a-InGaZnO4 obtained at a quenching rate of 270 K ps⁻¹, O atom (bonded to 1 In and 3 Zn; to 1 In and 2 Zn without the defect; 2.49 Å from the defect) at interstitial H (charge +1; as a hydroxyl; nearest metals Ga at 2.5 Å, In at 2.7 Å, Zn at 3.0 Å, In at 3.2 Å and Ga at 3.6 Å) / r2SCAN (remark: such values missed their lab check; a learned potential made the glass) / ¹⁷O NMR quadrupolar coupling parameter C_Q: 3.41 MHz / η (EFG): 0.22